Calculated properties

MgGaAs in C2
functional: MACE-MPA-0 (machine-learned potential)
remark: doubtful
frequency of the lowest Γ-point optical mode (negative values denote imaginary frequencies): 36.39 cm^-1

Nb4VRu in P4/mmm
functional: DFT-PBEsol
frequency of the lowest Γ-point optical mode (negative values denote imaginary frequencies): 82.68 cm^-1

Ir$_{3}$Rh$_{3}$Pt in R$\bar{3}$
functional: MACE-MPA-0 (machine-learned potential)
frequency of the lowest Γ-point optical mode (negative values denote imaginary frequencies): 100.7 cm^-1

CoCu5Sn6 in R-3
functional: DFT-PBEsol
frequency of the lowest Γ-point optical mode (negative values denote imaginary frequencies): 75.76 cm^-1

CaLaSi$_{2}$ in Cmcm
functional: MACE-MPA-0 (machine-learned potential)
frequency of the lowest Γ-point optical mode (negative values denote imaginary frequencies): 94.34 cm^-1

VNiGa in P$\bar{6}$m2
functional: DFT-PBEsol
frequency of the lowest Γ-point optical mode (negative values denote imaginary frequencies): 71.78 cm^-1

Mg2YPd4Al in R-3m
functional: PET-OMAD-S (machine-learned potential)
frequency of the lowest Γ-point optical mode (negative values denote imaginary frequencies): 75.55 cm^-1

Hf$_{4}$CuZn in P4/mcc
functional: PET-OMat-S (machine-learned potential)
frequency of the lowest Γ-point optical mode (negative values denote imaginary frequencies): 60.02 cm^-1

RaI$_{4}$ in P$\bar{1}$
functional: PET-MAD-S 1.6 (machine-learned potential)
frequency of the lowest Γ-point optical mode (negative values denote imaginary frequencies): 24.68 cm^-1

HfNbN$_{2}$ in Pbcm
functional: DFT-PBEsol
frequency of the lowest Γ-point optical mode (negative values denote imaginary frequencies): 139.8 cm^-1

Mn$_{2}$Fe$_{3}$Al$_{4}$ in P$\bar{3}$m1
functional: PET-OMat-S (machine-learned potential)
frequency of the lowest Γ-point optical mode (negative values denote imaginary frequencies): 106.4 cm^-1

BaIrCu in C2/m
functional: PET-OMat-S (machine-learned potential)
frequency of the lowest Γ-point optical mode (negative values denote imaginary frequencies): 58.82 cm^-1

RuCo$_{2}$Ni$_{2}$Al$_{5}$ in Cm
functional: DFT-PBEsol
remark: doubtful: it relaxed to a cell whose proportions differ from the given one's by over 8%
frequency of the lowest Γ-point optical mode (negative values denote imaginary frequencies): 119.1 cm^-1

Y$_{2}$RuIn$_{3}$ in P6$_{3}$/mmc
functional: DFT-PBEsol
frequency of the lowest Γ-point optical mode (negative values denote imaginary frequencies): 50.65 cm^-1

Ba2MnB2O6 in C2/m
functional: PET-OMat-S (machine-learned potential)
remark: not the ground state
frequency of the lowest Γ-point optical mode (negative values denote imaginary frequencies): 72.69 cm^-1

Y$_{5}$TeSe$_{5}$ in C2/m
functional: SevenNet-0 (machine-learned potential)
frequency of the lowest Γ-point optical mode (negative values denote imaginary frequencies): 38.26 cm^-1

Sc4RhPd2Ag in R-3m
functional: SevenNet-0 (machine-learned potential)
frequency of the lowest Γ-point optical mode (negative values denote imaginary frequencies): 22.98 cm^-1

Rb$_{2}$CaZn$_{2}$Se$_{4}$ in C2/m
functional: DFT-PBEsol
frequency of the lowest Γ-point optical mode (negative values denote imaginary frequencies): 55.87 cm^-1

ZrFeSb in P63mc
functional: DFT-PBEsol
frequency of the lowest Γ-point optical mode (negative values denote imaginary frequencies): 118.7 cm^-1

Mn$_{5}$Fe in Cmmm
functional: MACE-MPA-0 (machine-learned potential)
frequency of the lowest Γ-point optical mode (negative values denote imaginary frequencies): 66.18 cm^-1

Co$_{3}$Pt$_{5}$ in P4/mmm
functional: MACE-MPA-0 (machine-learned potential)
frequency of the lowest Γ-point optical mode (negative values denote imaginary frequencies): 51.69 cm^-1

CaV$_{2}$Ga$_{4}$ in I4/mmm
functional: DFT-PBEsol
frequency of the lowest Γ-point optical mode (negative values denote imaginary frequencies): 116.6 cm^-1

HfTiS$_{4}$ in P2$_{1}$
functional: DFT-PBEsol
frequency of the lowest Γ-point optical mode (negative values denote imaginary frequencies): 79.57 cm^-1

ScHfAu4 in P4/mmm
functional: DFT-PBEsol
frequency of the lowest Γ-point optical mode (negative values denote imaginary frequencies): 64.55 cm^-1